Computed values

ordered Ba0.5Sr0.5S (space group P4/nmm)
functional: r2SCAN+rVV10
electrons per atom (filled shells, Ba 5p): 6.0
band centre from the valence band top (filled shells, Ba 5p): -11.39 eV
electrons per atom (filled shells, S 3p): 5.5
band centre from the valence band top (filled shells, S 3p): -0.90 eV

Y2Pt4Ge3Si (space group P-4m2)
functional: r2SCAN
electrons per atom (filled shells, Ge 4p): 2.9
band centre from the Fermi level (filled shells, Ge 4p): -4.26 eV
electrons per atom (filled shells, Si 3p): 2.9
band centre from the Fermi level (filled shells, Si 3p): -4.32 eV

Cu3GaTe4 (space group R3m)
functional: r2SCAN+rVV10
electrons per atom (filled shells, Cu 3d): 9.7
band centre from the Fermi level (filled shells, Cu 3d): -2.65 eV
electrons per atom (filled shells, Ga 4s): 1.2
band centre from the Fermi level (filled shells, Ga 4s): -7.35 eV
electrons per atom (filled shells, Ga 4p): 1.9
electrons per atom (filled shells, Te 5s): 1.8

Zn2SnSiP4 (space group I-4)
functional: r2SCAN
electrons per atom (filled shells, P 3p): 4.1
band centre from the valence band top (filled shells, P 3p): -3.00 eV

Cu3(AsF6)F6 (space group Im-3m)
functional: r2SCAN
electrons per atom (filled shells, Cu 3d): 8.9
band centre from the Fermi level (filled shells, Cu 3d): -2.62 eV
electrons per atom (filled shells, As 4s): 0.6
band centre from the Fermi level (filled shells, As 4s): -11.87 eV
electrons per atom (filled shells, As 4p): 0.9
band centre from the Fermi level (filled shells, As 4p): -8.08 eV

Gd3GaN (space group Pm-3m)
functional: r2SCAN
electrons per atom (filled shells, Ga 4p): 2.5
band centre from the Fermi level (filled shells, Ga 4p): -1.53 eV
electrons per atom (filled shells, N 2p): 4.0
band centre from the Fermi level (filled shells, N 2p): -3.83 eV

C14H10O6S (space group P21/m)
functional: r2SCAN+rVV10
electrons per atom (filled shells, C 2p): 2.7
band centre from the valence band top (filled shells, C 2p): -4.29 eV
electrons per atom (filled shells, H 1s): 0.6
band centre from the valence band top (filled shells, H 1s): -5.52 eV
electrons per atom (filled shells, O 2p): 4.7
band centre from the valence band top (filled shells, O 2p): -3.26 eV

Sr4Pd3Au (space group Pmm2)
functional: r2SCAN
electrons per atom (filled shells, Pd 4d): 9.7
band centre from the Fermi level (filled shells, Pd 4d): -2.55 eV
electrons per atom (filled shells, Au 5d): 9.8
band centre from the Fermi level (filled shells, Au 5d): -4.89 eV